First-principles data

According to r2SCAN, rhombohedral Al4C3 has an energy separation ΔE to the next valence band of 0.00 eV.
At the r2SCAN level, Sr2SnO4 [P4_2/ncm, tetragonal] shows an energy separation ΔE to the next valence band of 0.00 eV.
According to r2SCAN, Fr2GaF5 [P4/mmm] has an energy separation ΔE to the next valence band of 0.15 eV.
At the r2SCAN+rVV10 level, K3NaMgCl6 [R-3c, rhombohedral] shows an energy separation ΔE to the next valence band of 0.00 eV.
According to r2SCAN, LaYO3 [P2_1/m, monoclinic] has an energy separation ΔE to the next valence band of 0.01 eV.
At the r2SCAN level, Be2ZnH6 [Ibam, orthorhombic] shows an energy separation ΔE to the next valence band of 0.14 eV.
At the r2SCAN level, ordered Sr0.5Ca0.5F2 [P4/mmm, tetragonal] shows an energy separation ΔE to the next valence band of 0.01 eV.
According to r2SCAN, K2GaB5O10·4H2O [C222_1, orthorhombic] has an energy separation ΔE to the next valence band of 0.00 eV.
At the r2SCAN+rVV10 level, ordered CdTe0.8Se0.2 [P3m1, trigonal] shows an energy separation ΔE to the next valence band of 0.00 eV.
At the r2SCAN level, KTl2MgF5 [Immm, orthorhombic] shows an energy separation ΔE to the next valence band of 0.07 eV.
At the r2SCAN+rVV10 level, YAsO3 [R-3, rhombohedral] shows an energy separation ΔE to the next valence band of 0.05 eV.
At the r2SCAN+rVV10 level, Cs2HgBrCl3 [Immm, orthorhombic] shows an energy separation ΔE to the next valence band of 0.46 eV.
At the r2SCAN level, Sr4Ta2O9 [P6_3/m, hexagonal] shows an energy separation ΔE to the next valence band of 0.00 eV.
According to r2SCAN, AgScS2 [P-3m1, trigonal] has an energy separation ΔE to the next valence band of 0.00 eV.
At the r2SCAN+rVV10 level, Sr4GeP4 [P-43n, cubic] shows an energy separation ΔE to the next valence band of 0.00 eV.
According to r2SCAN, Ba6HfO8 [Fm-3m, cubic] has an energy separation ΔE to the next valence band of 0.00 eV.
At the r2SCAN+rVV10 level, Rb2MgPo2 [Ibam] shows an energy separation ΔE to the next valence band of 0.13 eV.
According to r2SCAN+rVV10, RbYGeS4 [P2_1/m, monoclinic] has an energy separation ΔE to the next valence band of 0.31 eV.
At the r2SCAN level, NbAsO4 [Pnna] shows an energy separation ΔE to the next valence band of 0.00 eV.
According to r2SCAN+rVV10, C15H14BrN3O2S [P-1, triclinic] has an energy separation ΔE to the next valence band of 0.01 eV.
According to r2SCAN+rVV10, RbTlSe [P3m1, trigonal] has an energy separation ΔE to the next valence band of 0.60 eV.
At the r2SCAN level, Sr2AgCuSe2F2 [P-4m2, tetragonal] shows an energy separation ΔE to the next valence band of 0.00 eV.
According to r2SCAN+rVV10, Cu3TaTe3Se [R3m, rhombohedral] has an energy separation ΔE to the next valence band of 0.13 eV.
At the r2SCAN level, NH4Y(SO4)2·H2O [P2_1/c, monoclinic] shows an energy separation ΔE to the next valence band of 0.00 eV.